| Formula | Symmetry | Theory | Remark | Magnetic moment [μ_B/atom] |
|---|---|---|---|---|
| Ir2TbP | Pnma | r2SCAN meta-GGA | 4f moments left out | 0.00 |